First-principles data

Crystal; System; Theory; ⁶⁹Ga quadrupolar coupling constant CQ [MHz]; Spin density integrated over the atom's Voronoi cell [electrons]
GaN; Mn_{Ga} center, charge +2, spin 1, about C3v symmetry, nucleus: Ga with 4 N at 1.92 to 2.05 Å, 3.21 Å from the atom with the most spin, mean of 9 alike; PBEsol on HSE06 geometries; 29.1; 0.010